| formula | case | method | remark | result |
|---|---|---|---|---|
| amorphous In-Zn oxide (In:Zn = 2:1) | O atom (bonded to 3 In; to 4 In without the defect; 2.43 Å from the defect) at an O vacancy holding one H (charge +1; as H on metal; the missing O was bonded to 4 In; nearest metals In at 2.1 Å, In at 2.2 Å, In at 2.4 Å, In at 2.8 Å and Zn at 3.7 Å) | LAK on r²SCAN geometries | such values missed their lab check; a learned potential made the glass; the structure isn't a minimum in HSE06 | ¹⁷O quadrupolar coupling constant C_Q 4.68 MHz |
| amorphous phase of In-Ga-Zn-O with 1:1:4 cation stoichiometry | O atom (bonded to 4 Zn; 3.71 Å from the defect) at an O vacancy holding one H (charge -1; as H on metal; the missing O was bonded to 1 Ga and 2 Zn; nearest metals Ga at 1.6 Å, Zn at 1.7 Å, Zn at 2.3 Å, Zn at 3.1 Å and Zn at 3.2 Å) | r2SCAN | such values missed their lab check; a learned potential made the glass; metals trap two of the electrons, and in HSE06 such forms are almost never as stable as charge +1 | ¹⁷O quadrupolar coupling constant C_Q -2.21 MHz; EFG asymmetry parameter η 0.54 |
| amorphous In-Ga-Zn oxide (In:Ga:Zn = 1:1:2) | O atom (bonded to 2 Ga and 1 Zn; 3.01 Å from the defect) at an O vacancy holding one H (charge +1; as H on metal; the missing O was bonded to 1 In and 2 Zn; nearest metals Zn at 1.9 Å, Zn at 1.9 Å, In at 2.8 Å, Ga at 3.2 Å and Ga at 3.4 Å) | HSE06 on r²SCAN geometries | such values missed their lab check; a learned potential made the glass | ¹⁷O quadrupolar coupling constant C_Q 5.66 MHz |
| a-InGaO (In:Ga = 2:1) | O atom (neighbours Ga at 1.95 Å (which has 5 O), In at 2.11 Å (6 O), In at 2.22 Å (6 O), In at 2.26 Å (6 O); 2.74 Å from the defect) at interstitial H (charge -1; as H on metal; nearest metals In at 1.9 Å, In at 1.9 Å, Ga at 2.6 Å, In at 3.2 Å and Ga at 3.3 Å) | HSE06 on r²SCAN geometries | such values missed their lab check; a learned potential made the glass; usually not the lowest form at this charge; includes a lasting rearrangement of the glass; the sign means little, as η is near 1 | ¹⁷O quadrupolar coupling constant C_Q 1.91 MHz; EFG asymmetry parameter η 0.97 |
| a-GaZnO (Ga:Zn = 1:5) | O atom (bonded to 1 Ga and 3 Zn; 3.73 Å from the defect) at an O vacancy with one H 2.6 Å away (charge -1; as H on metal; the missing O was bonded to 1 Ga and 2 Zn; the metals nearest to the vacant site are Zn at 1.4 Å, Zn at 1.5 Å, Zn at 1.8 Å, Ga at 2.5 Å and Zn at 2.9 Å) | r2SCAN | such values missed their lab check; a learned potential made the glass; it may ionize in a larger cell; metals trap two of the electrons, and in HSE06 such forms are almost never as stable as charge +1 | ¹⁷O quadrupolar coupling constant C_Q 3.00 MHz; EFG asymmetry parameter η 0.65 |
| a-InGaO (In:Ga = 1:1) | O atom (bonded to 1 In and 2 Ga; to 2 In and 2 Ga without the defect; 2.55 Å from the defect) at an O vacancy holding one H (charge +1; as H on metal; the missing O was bonded to 3 In and 1 Ga; nearest metals In at 2.0 Å, In at 2.1 Å, Ga at 2.4 Å, In at 2.6 Å and In at 3.8 Å) | r2SCAN | such values missed their lab check; a learned potential made the glass | ¹⁷O quadrupolar coupling constant C_Q -3.58 MHz; EFG asymmetry parameter η 0.68 |
| amorphous phase of In-Ga-Zn-O with 2:1:3 cation stoichiometry | O atom (bonded to 3 Zn; to 1 In and 3 Zn without the defect; 1.48 Å from the defect) at an O vacancy holding two H (charge +2; as one H on metal and a hydroxyl; the missing O was bonded to 3 In and 1 Zn; nearest metals In at 2.0 Å, Zn at 2.3 Å, In at 2.4 Å, In at 2.8 Å and Zn at 2.8 Å) | HSE06 on r²SCAN geometries | such values missed their lab check; a learned potential made the glass; the sign means little, as η is near 1 | ¹⁷O quadrupolar coupling constant C_Q 3.12 MHz |
| a-InZnO (In:Zn = 1:2) | O atom (bonded to 4 Zn; 3.60 Å from the defect) at interstitial H (charge -1; as a hydroxyl; nearest metals In at 2.4 Å, Zn at 2.5 Å, Zn at 2.5 Å, In at 2.6 Å and Zn at 3.4 Å) | r2SCAN | such values missed their lab check; a learned potential made the glass; it may ionize in a larger cell; metals trap two of the electrons, and in HSE06 such forms are almost never as stable as charge +1 | ¹⁷O quadrupolar coupling constant C_Q 2.66 MHz; EFG asymmetry parameter η 0.81 |
| a-GaZnO (Ga:Zn = 1:2) | O atom (bonded to 1 Ga and 3 Zn; 2.46 Å from the defect) at an O vacancy holding two H (charge +2; as one H on metal and a hydroxyl; the missing O was bonded to 2 Ga and 1 Zn; nearest metals Ga at 1.9 Å, Ga at 1.9 Å, Ga at 2.9 Å, Zn at 3.0 Å and Zn at 3.3 Å) | HSE06 on r²SCAN geometries | such values missed their lab check; a learned potential made the glass | ¹⁷O quadrupolar coupling constant C_Q 3.09 MHz |
| amorphous In₂O₃ (a-In₂O₃) | O atom (bonded to 3 In at 2.06 to 2.13 Å), defect-free, quenched sample 7 | r²SCAN with semicore states | such values missed their lab check; a learned potential made the glass | ¹⁷O quadrupolar coupling constant C_Q 2.10 MHz |
| amorphous phase of In-Ga-Zn-O with 5:1:6 cation stoichiometry | O atom (neighbours Ga at 1.87 Å (which has 4 O), Zn at 2.01 Å (4 O), Zn at 2.01 Å (3 O), Zn at 2.02 Å (4 O); 2.73 Å from the defect) at interstitial H (charge -1; as H on metal; nearest metals Zn at 1.6 Å, In at 2.6 Å, Zn at 2.7 Å, Ga at 3.1 Å and Zn at 3.1 Å) | LAK on r²SCAN geometries | such values missed their lab check; a learned potential made the glass; usually not the lowest form at this charge; includes a lasting rearrangement of the glass | ¹⁷O quadrupolar coupling constant C_Q -3.11 MHz; EFG asymmetry parameter η 0.46 |
| amorphous Ga2O3 | O atom (bonded to 3 Ga at 1.83 to 2.16 Å), defect-free, quenched sample 6 | LAK on r²SCAN geometries | such values missed their lab check; a learned potential made the glass | ¹⁷O quadrupolar coupling constant C_Q 4.20 MHz |